| compound | system | functional | remark | mean ICOHP of the intact Si–Si back bonds before modification, for surface Si bonded to 1 I of the added atoms [eV] | post-modification mean ICOHP of surviving Si-Si back bonds at surface Si bonded to 1 added I [eV] |
|---|---|---|---|---|---|
| Si(110) with one H on every top Si atom after H→I exchange of 2.4 per nm² | 1.25 nm² cell | r2SCAN+rVV10 | from a provisional projection | -5.56 | -5.54 |